DFT results

PET-MAD-S 1.6 (machine-learned potential) gives ZrMoHfTaC2N2 (space group C2/m) (remark: doubtful: the cell and its end members may not have kept one structure) a Zr2HfTaC2N2–Mo2HfTaC2N2 mixing energy (C2/m endmembers as reference) of -33.66 meV atom⁻¹.

HSE06 gives neutral interstitial copper in cesium bismuth oxide CsBiO2 (space group C2/c) (32-atom cell) a calculated widest DOS gap near the Fermi level E_F of 1.314 eV, a calculated E_gap (HOMO-LUMO) of 1.314 eV, a net μ_spin per cell of 1 μB and a largest on-site spin moment of 0.207 μB.